r2SCAN on r2SCAN+rVV10 geometries gives a surface O atom (bonded to H and 2 Hf; donating an H bond to O; 0.4 Å below the adsorbate-free surface's top heavy atom) beside reacted ClF3 (split into ClF (with no bond to the surface) and 2 × F (on Hf)) on aminated monoclinic HfO2(001), with 3.8 bridging NH2 and 3.8 bridging OH per nm² (coverage 0.95 per nm²) (remark: the surface is metastable, as it has a lower form; other products may be lower) a Q_Bader of O (ground state) of -1.32 e and a Q_Bader of O (final state, incl. core-hole charge) of -0.81 e.
r2SCAN+rVV10 gives the etch step (*O)SiF3 + ClF3(g) → *OClF2 + SiF4(g) (ClF3 breaking the last Si-O back bond; once the site has reacted with 1 HF) on F/SiO₂(0001) (α-quartz, F coverage 9.7 nm⁻²) (1.44 nm² cell) a change in outward dipole moment per cell after the reaction step and removal of any gaseous product, relative to the surface before the step of -0.02 e Å.